First-principles data

Calculations on NaSrSbCl<sub>6</sub> in P312 (on the lattice of NaCaSbCl6) with r2SCAN yield a θ<sub>D</sub> from elastic constants of 190.2 K.
Calculations on Cs<sub>2</sub>PtBi<sub>2</sub> in Cmcm (on the lattice of Cs2PtSb2) with PBEsol yield a θ<sub>D</sub> from elastic constants of 100.6 K.
Calculations on ZnZrF<sub>6</sub> in R-3m (on the lattice of CdZrF6) with PBEsol yield a θ<sub>D</sub> from elastic constants of 284.0 K.
Calculations on MgCd<sub>2</sub>HgSe<sub>4</sub> in P3m1 with r2SCAN yield a θ<sub>D</sub> from elastic constants of 180.3 K.
Calculations on Ni<sub>2</sub>SnSb in Amm2 with PET-OMat-S (machine-learned potential) yield a θ<sub>D</sub> from elastic constants of 272.5 K.
With HSE06, we obtain for Sc2SbS in R-3m (on the lattice of Sc2BiS) a θ<sub>D</sub> from elastic constants of 389.8 K.
With r2SCAN, we obtain for Mg<sub>2</sub>PSb<sub>3</sub> in Cmc2<sub>1</sub> a θ<sub>D</sub> from elastic constants of 205.9 K.
With PET-OMat-S (machine-learned potential), we obtain for FeNO<sub>4</sub> in C2 a θ<sub>D</sub> from elastic constants of 360.4 K.
With SevenNet-l3i5 (machine-learned potential), we obtain for TaRh in Pmma a θ<sub>D</sub> from elastic constants of 214.1 K.
With MACE-MPA-0 (machine-learned potential), we obtain for Ga2Al4N3As3 in Cm (remark: doubtful: it relaxed to a cell whose proportions differ from the given one's by over 8%) a θ<sub>D</sub> from elastic constants of 374.6 K.
Calculations on YTiPt<sub>2</sub> in P4/mmm (on the lattice of YHfPt2) with PBEsol yield a θ<sub>D</sub> from elastic constants of 199.1 K.
With PBEsol, we obtain for Ni<sub>3</sub>Cu<sub>3</sub>Sn<sub>2</sub> in Pmmm a θ<sub>D</sub> from elastic constants of 323.2 K.
Calculations on HgMg<sub>2</sub>S<sub>2</sub>Se in P3m1 with PBEsol yield a θ<sub>D</sub> from elastic constants of 218.5 K.
With SevenNet-l3i5+D3(BJ) (machine-learned potential), we obtain for Zr<sub>2</sub>N<sub>2</sub>O in I4/mmm a θ<sub>D</sub> from elastic constants of 341.3 K.
With r2SCAN, we obtain for RbYbS<sub>2</sub> in P6<sub>3</sub>/mmc a θ<sub>D</sub> from elastic constants of 273.0 K.
Calculations on Ni<sub>3</sub>AgCu<sub>2</sub>Al<sub>2</sub> in Pmmm with PBEsol yield a θ<sub>D</sub> from elastic constants of 438.9 K.